{"formula": "phosphosilicate glass (PSG) with P:Si = 1:8 (Si₃₂P₄O₇₄ model)", "case": "reaction P-O + H2 → P-H + H-O of one molecule with one P-O bond, mean of representative bonds, n = 3", "xc": "rev-vdW-DF2 on r²SCAN+rVV10 geometries", "remark": "barely checked against measurements; the glass is a bond-switching model; probably about 0.2 eV too low, to judge by coupled cluster on molecules; the H passes by way of another atom; at some sites a higher saddle may lie on the way", "TS energy (relative to the isolated molecule and bare glass) [eV]": 2.27, "barrier height from the molecule's lowest-energy configuration adjacent to the bond [eV]": 2.26}
{"formula": "gas-phase dissociation Mo(EtCp)(CO)2 → Mo(CO)2 + EtCp", "xc": "r²SCAN-D4//ωB97X-D3(BJ)", "remark": "not checked against measurements; a ground state's spin is unsure", "BDE at 0 K [eV]": 4.19}
{"formula": "SiH(NMe2)3 adsorbed on chlorinated monoclinic HfO2(-111), with 2.3 terminal Cl and 6.9 bridging Cl per nm²", "case": "molecular adsorption, coverage 0.76 nm⁻²", "xc": "r²SCAN+rVV10", "remark": "not checked against measurements", "E_ads (negative for stable adsorption) [eV]": -0.66}
{"formula": "amorphous In-Ga-Zn oxide (In:Ga:Zn = 5:1:3)", "case": "O atom (bonded to 4 In at 2.14 to 2.20 Å), defect-free, quenched sample 3", "xc": "r²SCAN with semicore states", "remark": "such values missed their lab check; a learned potential made the glass", "¹⁷O C_Q [MHz]": 1.06}